ruthenium aluminide (RuAl) (space group Pm-3m), Pd randomly substituted for Ru, concentration 24% on the ruthenium sublattice, 11.8 per 100 sites overall, frozen ions, orientationally averaged; PBEsol + Kubo-Greenwood; residual resistivity 23.7 μΩ cm; residual resistivity per defect concentration 2.0 μΩ cm per % of sites